DFT results

ωB97X-D3(BJ) gives gaseous GeCl3(NHMe)⁻ (doublet, anion of: trichloro(methylamino)germane) a maximum Cl-Ge-N angle of 104 degrees. ωB97X-D3(BJ) gives gaseous GeCl3(NCO)⁻ (doublet, anion of: trichloro(isocyanato)germane) a maximum Cl-Ge-N angle of 100 degrees. ωB97X-D3(BJ) predicts that gaseous GeCl3(NEt2) (name: trichloro(diethylamino)germane) has a maximum Cl-Ge-N angle of 114 degrees.